Calculated properties

KLiTe (P4/nmm) by DFT (r2SCAN) -> highest zone-centre vibrational wavenumber excluding the longitudinal-optical (LO) shift 332 cm⁻¹, Raman efficiency of the most intense line between 700 and 1400 cm⁻¹ 0.0 10⁻⁹ per cm and steradian, total Raman dS/dΩ (non-LO modes, 700–1400 cm⁻¹) 0.0 10⁻⁹ per cm and steradian
Ag2SiP2 (I-42d) by DFT (r2SCAN) -> highest zone-centre vibrational wavenumber excluding the longitudinal-optical (LO) shift 474 cm⁻¹, bulk modulus from hydrostatic compression 78 GPa
Sc2Ni12P7 (P-6) by DFT (r2SCAN) -> highest zone-centre vibrational wavenumber excluding the longitudinal-optical (LO) shift 436 cm⁻¹, lowest optic-mode frequency ω_opt,min 83 cm⁻¹, vibrational frequency of scandium moving in phase with its own copies 203.5 cm⁻¹
MnSnF6 (R-3) by DFT (r2SCAN) -> highest zone-centre vibrational wavenumber excluding the longitudinal-optical (LO) shift 585 cm⁻¹, strength of the most intense infrared absorption line normalised to the summed strength of all lines 38 %, integrated molar absorption coefficient of the strongest IR line 717 km/mol per formula unit, total IR intensity per unit volume 16.48 km/mol per Å³, strongest IR peak wavenumber 547 cm⁻¹